DFT results

When the (11-20) MnCoNi surface in P3m1 (4.9 Å film) is calculated with PBEsol (remark: doubtful), the average nearest-neighbor distance ⟨d<sub>NN</sub>⟩ is 2.360 Å, the slab thickness between the outermost nuclei is 3.729 Å and the shortest interatomic distance is 2.349 Å.
When the (11-20) surface of Pb3Cd2SeTe4 in R-3m (6.6 Å film) is calculated with PBEsol, the average nearest-neighbor distance ⟨d<sub>NN</sub>⟩ is 2.855 Å, the slab thickness between the outermost nuclei is 4.590 Å and the shortest interatomic distance is 2.731 Å.
We ran PBEsol on a sheet of Zr<sub>8</sub>S<sub>12</sub>Te<sub>3</sub>Se and found that its average nearest-neighbor distance ⟨d<sub>NN</sub>⟩ is 2.580 Å, its out-of-plane distance between the outermost atoms is 3.365 Å, its a-axis lattice constant is 12.75 Å, its cell length b is 14.68 Å, its average bond length from Se to its 3 closest atoms is 2.685 Å and its average bond length from Te to its 3 closest atoms is 2.904 Å.
When the (11-20) Al<sub>2</sub>NP surface in R3m (7.0 Å film) is calculated with PBE, the average nearest-neighbor distance ⟨d<sub>NN</sub>⟩ is 1.984 Å, the slab thickness between the outermost nuclei is 6.354 Å and the shortest interatomic distance is 1.833 Å.
When the (100) surface of monoclinic AlNbO4 in C2/m (11.7 Å film) is calculated with PBE, the average nearest-neighbor distance ⟨d<sub>NN</sub>⟩ is 1.871 Å, the slab thickness between the outermost nuclei is 10.25 Å and the shortest interatomic distance is 1.786 Å.
When the (11-20) face of magnesium germanium nitride (MgGeN<sub>2</sub>) in R-3m (5.9 Å film) is calculated with PBEsol, the average nearest-neighbor distance ⟨d<sub>NN</sub>⟩ is 1.946 Å, the slab thickness between the outermost nuclei is 4.696 Å and the shortest interatomic distance is 1.883 Å.
We ran PBEsol on the (1 1 0) B2 cesium bromide surface (6.0 Å film) and found that its average nearest-neighbor distance ⟨d<sub>NN</sub>⟩ is 3.583 Å, its slab thickness between the outermost nuclei is 2.913 Å and its shortest interatomic distance is 3.583 Å.
When the (1 0 0) PdNiGe surface in P4/nmm (7.3 Å film) is calculated with PBE, the average nearest-neighbor distance ⟨d<sub>NN</sub>⟩ is 2.414 Å, the slab thickness between the outermost nuclei is 5.582 Å and the shortest interatomic distance is 2.359 Å.
When the (0 0 1) rock salt hafnium carbide surface in Fm-3m (7.0 Å film) is calculated with PBE, the average nearest-neighbor distance ⟨d<sub>NN</sub>⟩ is 2.270 Å, the slab thickness between the outermost nuclei is 4.613 Å and the shortest interatomic distance is 2.233 Å.
When the (1 0 0) AlPb surface in C2/m (5.3 Å film) is calculated with PBEsol, the average nearest-neighbor distance ⟨d<sub>NN</sub>⟩ is 2.978 Å, the slab thickness between the outermost nuclei is 2.810 Å and the shortest interatomic distance is 2.769 Å.
We ran PBEsol on the (0 1 0) VW surface in Cmmm (6.6 Å film) and found that its average nearest-neighbor distance ⟨d<sub>NN</sub>⟩ is 2.614 Å, its slab thickness between the outermost nuclei is 4.359 Å and its shortest interatomic distance is 2.600 Å.
We ran PBEsol on a (001) film of Mn<sub>2</sub>Fe<sub>3</sub> (about 13 Å thick ({310} on the underlying cubic axes), with Pd for the outermost Mn) and found that its average nearest-neighbor distance ⟨d<sub>NN</sub>⟩ is 2.414 Å, its out-of-plane distance between the outermost atoms is 12.82 Å and its nearest-neighbour separation between a substitutional atom and the host film is 2.531 Å.